Simulation summary

## O vacancy near the interface of an amorphous HfO2 layer on a WSe2 monolayer, a-HfO2 side of interface 1, d = 2.0 Å
HISS results
remark: one site in one model; one charge is only metastable; the defect moves or rebonds away from this site; includes a wider rearrangement of the stack; a lower structure may be missing; the same calculation in HSE06 missed its lab check
E_t − E_V (+2/+1, ML WSe2): 2.15 eV
E_t − E_V (+2/0, ML WSe2): 1.94 eV